rVV10 gives AlGaSnI6 (R3) (-0.5% uniaxial strain along [1-100]) a volume of 40.4 Å³ per atom. BEEF-vdW gives CIn₂O (R-3m) a volume of 15.5 Å³ per atom.